DFT results

r²SCAN predicts that orthorhombic Al₄IrCu [Pmmn, #59] (2 + 2 superlattice) has a mean distance from Cu to its 8 nearest neighbours of 2.513 Å.